Calculated properties

## Ba6Zn5In [Cmmm]
DFT-r2SCAN results
states at the Fermi level per eV per atom of its element (Ba 5d): 0.78
states at the Fermi level per eV per atom of its element (Zn 3d): 0.004
states at the Fermi level per eV per atom of its element (In 5s): 0.048
states at the Fermi level per eV per atom of its element (In 5p): 0.80

## copper gold silicide CuAuSi [#69]
DFT-r2SCAN results
states at the Fermi level per eV per atom of its element (Cu 3d): 0.047
states at the Fermi level per eV per atom of its element (Au 5d): 0.057
states at the Fermi level per eV per atom of its element (Si 3p): 0.20

## intermetallic FeNiAu [#44]
DFT-r2SCAN results
states at the Fermi level per eV per atom of its element (Fe 3d): 0.61
states at the Fermi level per eV per atom of its element (Ni 3d): 0.49
states at the Fermi level per eV per atom of its element (Au 5d): 0.070

## lanthanum iridium silicide La$_3$IrSi$_2$ [#62]
DFT-r2SCAN results
states at the Fermi level per eV per atom of its element (La 5d): 0.36
states at the Fermi level per eV per atom of its element (La 4f): 0.043
states at the Fermi level per eV per atom of its element (Ir 5d): 0.17
states at the Fermi level per eV per atom of its element (Si 3p): 0.17

## Mn2Pt9Sb [P4/mmm]
DFT-r2SCAN results
states at the Fermi level per eV per atom of its element (Mn 3d): 0.20
states at the Fermi level per eV per atom of its element (Pt 5d): 0.76
states at the Fermi level per eV per atom of its element (Sb 5s): 0.049
states at the Fermi level per eV per atom of its element (Sb 5p): 0.21

## intermetallic ZrCrAl [#74]
DFT-r2SCAN results
states at the Fermi level per eV per atom of its element (Zr 4d): 0.89
states at the Fermi level per eV per atom of its element (Cr 3d): 0.46
states at the Fermi level per eV per atom of its element (Al 3p): 0.18

## intermetallic WCoRuIr [#47]
DFT-r2SCAN results
states at the Fermi level per eV per atom of its element (W 5d): 0.21
states at the Fermi level per eV per atom of its element (Co 3d): 0.48
states at the Fermi level per eV per atom of its element (Ru 4d): 0.62
states at the Fermi level per eV per atom of its element (Ir 5d): 0.46

## intermetallic LaCo$_3$Ni$_2$ [#191]
DFT-r2SCAN results
states at the Fermi level per eV per atom of its element (La 5d): 0.35
states at the Fermi level per eV per atom of its element (La 4f): 0.075
states at the Fermi level per eV per atom of its element (Co 3d): 1.03
states at the Fermi level per eV per atom of its element (Ni 3d): 0.62